rev-vdW-DF2 predicts that the band of the O-H stretch of weakly hydrogen-bonded OH bonded to Si (the lower in wavenumber of 2 such; one mode per cell) at the reacting site before the step O-SiMe3* + AlMe2(OiPr) → O-AlMe(OiPr)* + SiMe4 (earlier: SiMe3(NMe2) binds at O-H and loses NMe2 as HNMe2) on α-cristobalite SiO2(101) with 4.9 single silanols per nm² (1.6 nm² cell) (remark: not checked against measurements) has an IR intensity per cell with the field normal to the surface of 16 km/mol.